Computed values

At the r²SCAN+SOC level, monoclinic La$_{4}$AsPBr$_{4}$ (space group C2/m) shows a N(E) within ~0.4 eV of E$_{F}$ of 0.327 states/eV per atom.
According to HISS, hexagonal Ag$_{5}$Sr (space group P6/mmm) (in the SrMg$_{5}$ lattice) has a softest optical mode frequency at q = 0 (negative if unstable) of 31.94 cm-1.
According to rVV10, trigonal PtHfS$_{4}$ (space group P-3m1) (ε$_{biax}$ = +2% in the (0001) plane) (remark: without LO-TO splitting) has a top zone-centre optical mode of 313 cm-1.
At the GGA-PBEsol level, monoclinic Zn$_{5}$Al$_{3}$P$_{4}$ (space group Cm) shows a N(E) within ~0.4 eV of E$_{F}$ of 0.339 states/eV per atom, a Hill shear modulus of 34.11 GPa, an E$_{Hill}$ of 89.54 GPa, a Γ-point frequency of the computational cell's topmost phonon branch of 433.2 cm-1, a Poisson's ratio (Voigt–Reuss–Hill average) of 0.312 and a polycrystalline longitudinal sound velocity of 5.202 km/s.
According to DFT-LDA, tetragonal InRhHf$_{4}$ (space group P4/mmm) (ε$_{biax}$ = +1.2% in the (001) plane) has a N(E) within ~0.2 eV of E$_{F}$ of 0.691 states/eV per atom.
According to r2SCAN meta-GGA, Ga2AlInAs3Sb (space group Cm) (+1% biaxial strain in the (100) plane) (remark: without LO-TO splitting) has a top zone-centre optical mode of 345 cm-1.
At the DFT-LDA level, rhombohedral Sc$_{2}$Se$_{3}$ (space group R-3) shows an atomic volume of 23.0 A^3/atom.
At the GGA-PBEsol level, Al6PAs5 (space group P-4m2) shows a theoretical band gap E$_{g}$ of 1.25 eV.
At the MACE-MPA-0 (machine-learned potential) level, orthorhombic TiHfO$_{4}$ (space group Pmn2$_{1}$) shows an atomic volume of 13.1 A^3/atom.
According to MACE-MPA-0 (machine-learned potential), MnGaSn (space group I4mm) (remark: not the ground state; doubtful: it relaxed to a cell whose proportions differ from the given one's by over 8%) has a bulk modulus K of 55 GPa.
At the HSE06 hybrid DFT level, trigonal BiNiRbF$_{6}$ (space group P3) shows a theoretical band gap E$_{g}$ of 5.72 eV.
According to HSE06 hybrid DFT, LiSrAs (space group P63/mmc) (remark: doubtful: it includes the strain energy of another functional's geometry) has a formation enthalpy of -1.16 eV per atom.